When a Si atom (bonded to 3 Si at 2.35 to 2.39 Å; 2.1 Å from the defect's centre; 3.0 Å into the Si0.75Ge0.25 from the Si0.75Ge0.25/SiO2 interface at the channel's upper face) at a Si vacancy (charge -2; 1.7 Å into the Si0.75Ge0.25 from the Si0.75Ge0.25/SiO2 interface at the channel's upper face) in a stack of HfO2/SiO2 on strained Si0.75Ge0.25(001) lattice-matched in plane to Si is calculated with r2SCAN ΔSCF on HSE06 geometries (remark: atoms' shifts narrowly missed their lab check; one small model of the interface; the alloy is an ordered stand-in; atoms move off their sites; the frozen core made Si's shifts 12% too large in test molecules), the core-level Si 2p binding-energy shift (relative to the same atom without the defect) is -1.60 eV.

When a Zn atom (bonded to 4 O; to 5 O without the defect; 2.85 Å from the defect) at an O vacancy (charge +2; the missing O was bonded to 1 Ga and 3 Zn; nearest metals Zn at 1.7 Å, Ga at 2.3 Å, Ga at 2.6 Å, Zn at 2.8 Å and Zn at 2.8 Å) in amorphous In-Ga-Zn oxide (In:Ga:Zn = 1:3:6) is calculated with LAK on r2SCAN geometries (remark: such values missed their lab check; a learned potential made the glass; includes a lasting rearrangement of the glass; the sign means little, as η is near 1), the quadrupole coupling C_Q of ⁶⁷Zn is -20.9 MHz.

We ran LAK on r2SCAN geometries on an O atom (bonded to 2 Ga and 1 Zn; to 3 Ga without the defect; 3.37 Å from the defect) at an O vacancy (charge +2; the missing O was bonded to 1 Ga and 2 Zn; nearest metals Zn at 2.5 Å, Zn at 2.5 Å, Ga at 2.8 Å, Ga at 3.1 Å and Ga at 3.4 Å) in amorphous Ga-Zn-O with Ga:Zn = 1:1 (remark: such values missed their lab check; a learned potential made the glass; includes a lasting rearrangement of the glass) and found that its quadrupole coupling C_Q of ¹⁷O is 4.48 MHz.

When a bismuth dopant on a selenium site (Bi_Se) in 2H-molybdenum diselenide (chemical potentials referenced to the elemental phases) is calculated with HSE06 (remark: not checked against measurements), the formation energy with Fermi level in mid gap is 1.93 eV, the most stable charge with Fermi level in mid gap is -1 e, the formation energy with Fermi level at valence band top (charge 0) is 2.41 eV and the formation energy with Fermi level at valence band top (charge -1) is 2.63 eV.

We ran ωB97M-V//ωB97X-D3(BJ) on the reactant complex of the gas-phase reaction Mo(MeCp)(CO)2(NO) + Si(NH2)4 → Mo(NHSi(NH2)3)(CO)2(NO) + MeCpH (singlet; second reactant: a molecular model of an amino group; surface modeled: silicon nitride; MeCpH: 1-methylcyclopentadiene) (remark: not checked against measurements) and found that its enthalpy at 298 K relative to the separated reactants is -21.2 kJ/mol.

We ran r2SCAN on an In atom (bonded to 5 O and 1 H; to 6 O without the defect; 1.94 Å from the defect) at an O vacancy holding one H (charge +1; as H on metal; the missing O was bonded to 3 In; nearest metals In at 1.9 Å, In at 2.1 Å, In at 2.3 Å, In at 3.1 Å and Ga at 3.3 Å) in amorphous InGaZnO_x (In/Ga/Zn molar ratio 2/1/1) (remark: not checked against measurements; a learned potential made the glass; without the cell's charged background, about 0.2 eV higher per unit of positive charge; with the core hole its sign may differ) and found that its initial-state In 1s binding-energy shift (relative to its element's mean in the defect-free film) is -0.02 eV and its initial-state In 1s binding-energy shift (relative to the same atom without the defect) is 0.71 eV.

We ran HSE06 on r2SCAN geometries on an O atom (bonded to 2 Ga and 1 Zn; 3.12 Å from the defect) at an O vacancy holding two H (charge 0; as two H on metals; the missing O was bonded to 1 In, 2 Ga and 1 Zn; nearest metals Ga at 2.0 Å, Ga at 2.2 Å, In at 2.3 Å, Zn at 2.8 Å and Ga at 3.4 Å) in amorphous In-Ga-Zn oxide (In:Ga:Zn = 2:3:1) (remark: such values missed their lab check; a learned potential made the glass) and found that its quadrupole coupling C_Q of ¹⁷O is 5.82 MHz.

We ran r2SCAN on the oxygen interstitial (O_i) in Ta4N5 (space group I4/m) (most favorable position, O surrounded by 3 Ta and 4 N atoms) and found that its Bader charge of O is -1.07 e and its Bader volume of O is 9.0 Å³.